First-principles data

amorphous In-Ga-Zn oxide (In:Ga:Zn = 5:1:3), In atom (bonded to 6 O at 2.08 to 2.37 Å), defect-free, quenched sample 6; r2SCAN with semicore states (remark: such values missed their lab check, which had only other elements; a learned potential made the glass); C_Q (e²qQ/h) of ¹¹⁵In 240 MHz
the first transition state in the aqueous cleavage of the Si-Si bond of SiH-Si at a corner of a ten-atom cage cut from silicon and capped with H, as on a (111) face (a cluster model of silicon) by water (helped by NH3), 3 further explicit waters, etchant at 1 mol/L, direct path with no adduct; at this point: Si-O forms, Si-Si breaks and H transfer; B3LYP-D4/C-PCM; Si–Si distance to the leaving group 2.524 Å; magnitude of the imaginary frequency ν‡ 839 1/cm; length of the forming Si–O bond 1.968 Å; angle of the bond being formed to the leaving-group bond 172 °
α-cristobalite SiO₂(101) surface with 4.9 single silanol groups/nm², reaction Al-O-H* + Sn(NMe2)4 → Al-O-Sn(NMe2)3* + HNMe2 (next cycle's ligand exchange; following O-H* + AlMe3 → O-AlMe2* + CH4 and then O-AlMe2* + H2O → O-AlMe(OH)* + CH4 and then O-AlMe(OH)* + H2O → O-Al(OH)2* + CH4; the grafted Al is bonded to one O and one OH of the surface), cell area 1.63 nm²; rev-vdW-DF2//r2SCAN+rVV10 (remark: r2SCAN+rVV10 missed its lab check on barriers; a barrierless path may exist; a lower path may exist; the starting surface has a lower form); E(TS) − E(adsorbed reactants) 0.18 eV; transition-state energy relative to the separated reactants -1.33 eV; reverse activation energy relative to the adsorbed products 0.59 eV; overall energy barrier including desorption (largest rise from any state to a subsequent one) 0.76 eV
cubic diamond (carbon), cobalt substitutional, charge -1, spin 1, about C3v symmetry, nucleus: Co with 4 C at 1.76 Å, part of the defect and with the most spin; r2SCAN on HSE06 geometries; Voronoi atomic spin population ρ 1.147 electrons
amorphous In-Zn oxide (In:Zn = 1:1), In atom (bonded to 6 O; 2.79 Å from the defect) at interstitial H (charge -1; as a hydroxyl; nearest metals Zn at 2.5 Å, Zn at 2.7 Å, In at 2.8 Å, In at 2.8 Å and In at 3.0 Å); r²SCAN (remark: such values missed their lab check, which had only other elements; a learned potential made the glass; it may ionize in a larger cell; metals trap two of the electrons, and in HSE06 such forms are almost never as stable as charge +1); C_Q (e²qQ/h) of ¹¹⁵In 171 MHz; electric field gradient asymmetry parameter 0.19
HNMe2 adsorbed on bare tetragonal SrTiO3(001), SrO-ended, coverage 0.83 per nm², intact; RPBE-D3//r2SCAN+rVV10 (remark: the real surface's reconstruction is left out); adsorption energy, negative when adsorption is favourable -0.85 eV
cubic zinc sulfide, interstitial phosphorus atom; r2SCAN with HSE06 band edges (remark: a lower state may be missing); zero-phonon transition energy for electron capture by the q = +1 defect 1.98 eV; relaxation energy E_rel (electron capture, initial charge +1) 1.78 eV; mean phonon energy ħω for electron capture at q = +1 18 meV; Huang–Rhys factor S (lower bound, electron capture, q = +1) 97.8; classical energy barrier to non-radiative electron capture by the defect in charge state +1 0.01 eV
β-silicon carbide, molybdenum-on-silicon substitution, total spin moment of 1 μB in the +1 charge state and 2 μB in the 0 charge state; DD-r2SCAN; mass-weighted structural difference ΔQ = (Σ mi ΔR_i²)^½ between charge states +1 and 0 0.59 amu^½ Å; largest atomic displacement between the +1 and 0 charge states 0.05 Å
single rhodium atom substituted into the tungsten lattice 4.6 Å beneath the (100) face; RPBE on rescaled rev-vdW-DF2 geometries (remark: the same calculation in rev-vdW-DF2 missed its lab check on pure metals); substitution energy of Rh for W relative to bulk Rh and bulk W 0.70 eV
a-In–Ga–Zn–O with cation ratio In:Ga:Zn = 2:3:1, In atom (bonded to 5 O at 2.07 to 2.24 Å), pristine structure from quench run 4; r2SCAN with semicore states (remark: such values missed their lab check, which had only other elements; a learned potential made the glass); C_Q (e²qQ/h) of ¹¹⁵In 364 MHz
gaseous FeCp(OH), name: (cyclopentadienyl)(hydroxo)iron; G0W0@ωB97X-D3(BJ)//ωB97X-D3(BJ) (remark: not checked against measurements); electron binding energy of occupied level 19, numbered downward from the highest with degenerate levels taken together 16.0 eV; electron binding energy of occupied level 20, numbered downward from the highest with degenerate levels taken together 17.7 eV; electron binding energy of occupied level 21, numbered downward from the highest with degenerate levels taken together 17.8 eV; electron binding energy of occupied level 22, numbered downward from the highest with degenerate levels taken together 18.2 eV; electron binding energy of occupied level 23, numbered downward from the highest with degenerate levels taken together 22.7 eV; electron binding energy of occupied level 24, numbered downward from the highest with degenerate levels taken together 27.2 eV
monoclinic hafnium oxide [P2₁/c, #14], barium-on-hafnium substitution paired with a fluorine-on-oxygen substitution, q = -1, 3-fold coordinated O site, host O–Hf bond lengths 2.04–2.14 Å; r²SCAN; Bader charge of one Hf atom 3.1 Å from the defect center 2.65 e; Bader charge of one O atom 3.2 Å from the defect center -1.33 e; average Bader charge of 2 O atoms 3.3 Å from the defect center -1.35 e; net Bader charge of one oxygen atom located 3.5 Å from the center of the defect, for the lower-valued of 2 kinds of site there -1.36 e; net Bader charge of one oxygen atom located 3.5 Å from the center of the defect, for the higher-valued of 2 kinds of site there -1.30 e; average Bader charge of 2 O atoms 3.6 Å from the defect center -1.31 e
clean anatase TiO₂ (001) slab, etch step Cl2(g) → Cl (on 1 O and 1 Ti) + Cl (on 1 Ti), with the surface's Ti-O parted (Cl2 breaking its Cl-Cl bond), 1.28 nm² supercell; HSE06-D3(BJ)//r2SCAN+rVV10 (remark: not checked against measurements; a higher saddle may lie on the way; a lower path may exist; the saddle covers only a later part of the step; the surface is metastable, as it has a lower form); ΔE‡ relative to the initial state 0.15 eV; transition-state energy relative to the separated reactants -0.87 eV
H interstitial in amorphous In-W-Zn-O (In:W:Zn = 3:1:2), EF at CBM, ½H₂ as reference state, 155-atom structure no. 1; r²SCAN (remark: a learned potential made the glass; not checked against measurements); formation energy at the most stable site in charge state +1 -0.73 eV; lowest formation energy over sites at charge -1, considering only hydride configurations at -1 0.29 eV
polar orthorhombic (Pca21) HfO2 with Ba on 3.12% of the cation sites and Nb on 6.25% of the cation sites, stress-free, one quasi-random Hf29Nb2BaO64 cell, uniform polarization reversal with oxygen crossing the cation planes, through Pbcm; r²SCAN (remark: not checked against measurements); ferroelectric switching energy barrier 154.3 meV per formula unit; ΔE between final and initial polarization states, E_final − E_initial, with dopants kept on their original sites -1.9 meV per formula unit; Ps = ΔP/2 along the c axis 69.0 μC cm⁻²
β-Si3N4(0001) with 6.0 Si-H and 6.0 NH per nm², etch step (*N)2(*NH)SiH + HF(g) + HF(g) → (*N)(*NH)SiHF + *NH + HF(g) (HF breaking the Si-N back bond (to *N), with a second HF as the proton's relay), 1.50 nm² cell; RPBE//r2SCAN+rVV10 (remark: not checked against measurements); co-adsorption energy of the two reactant molecules (negative if bound) -0.52 eV; E(separated products) − E(separated reactants) 0.58 eV; ΔE on going from isolated reactants to isolated products at the preferred site among those tested -0.15 eV; energy of the adsorbed products relative to the separated reactants 0.40 eV
ZrF₄ (β polymorph), (100) surface, reaction Zr(acnac)2* + F* + Hacnac(g) → Zr(acnac)3* + HF(g) (acnac = 4-iminopent-2-en-2-olate) at a top Zr atom (originally bonded to 6 F), 1.54 nm² supercell; ωB97M-V//r2SCAN+rVV10 (remark: not checked against measurements; a state may be metastable; crowded by its periodic images); reaction energy of the ligand's uptake 1.01 eV
V_O near the a-Hf₀.₅Zr₀.₅O₂/a-SiO₂ interface, 1.9 Å into the amorphous Hf0.5Zr0.5O2 from interface 1, total charge +1, reaction: H in the O vacancy → the vacancy + H on a nearby anion; HISS (remark: one path at one site in one model; not checked against measurements); activation energy of the forward reaction 3.05 eV
near-surface diffusion of B deeper into Si/Ti-terminated TiSi(210), axes b < c < a, 1.0 B atoms/nm², from its most stable site up to 2.15 Å deep to that 2.15 to 4.3 Å deep; RPBE on rescaled rev-vdW-DF2 geometries (remark: not checked against measurements; run without spin, though it may be magnetic; a host atom moved far off its site); overall energy barrier without zero-point correction 2.75 eV
clean Rh(111), reaction RuO4 → RuO3* + O* (dissociative adsorption), 0.99 nm² supercell; r2SCAN+rVV10 (remark: r2SCAN+rVV10's magnetism here may be an artefact); QTAIM (Bader) charge of the reacting Rh atom at the transition state 0.14 e; QTAIM (Bader) charge of the reacting Ru atom at the transition state 1.84 e; QTAIM (Bader) charge of the reacting O atom at the transition state -0.86 e
a single In adatom at an A step (with a square microfacet) of Au(111); transition-state theory on PBEsol with r2SCAN+rVV10's prefactor (remark: the same calculation in r2SCAN+rVV10 missed its lab check on barriers; the prefactor is assumed, and may be tenfold off; only a scale, as the barrier is under 3 kT); interlayer mass-transport rate per path, exchange mechanism, downward, at 400 °C 8.2e+10 s⁻¹
elementary step CHNH* + * → HCN* + H* on NiAl(100) with Al termination; rev-vdW-DF2; dTS(N-H), breaking bond 1.67 Å; imaginary frequency of the transition state (magnitude, rigid slab) 912 1/cm; net Bader charge of the adsorbate at the transition state -2.28 e; ZPE difference between transition state and initial state -0.20 eV
molybdenum [Im-3m, #229], C-P pair (interstitial C and P on Mo's site), 108-site cell, 2.76 Å separation, no common host neighbours, C with 5 Mo neighbours; RPBE on rescaled r2SCAN geometries (remark: not checked against measurements; the interaction reaches far, so further shells and periodic images may matter); binding energy of the complex (positive if association is favoured) -0.476 eV
AlN(0001), with NH2 on three in four of the top Al atoms and NH3 on the rest, F atom (no bond to the surface; accepting 2 H bonds from N) of reacted ClF3 (split into ClF2 (with no bond to the surface) and F (on H)), coverage 1.00 per nm²; HSE06 ΔSCF on r2SCAN+rVV10 geometries (remark: not checked against measurements; the slab has an unscreened polarization field; other products may be lower); F 1s BE shift from the 3-atom average of F bonded to Cl in gas-phase ClF₃ -6.50 eV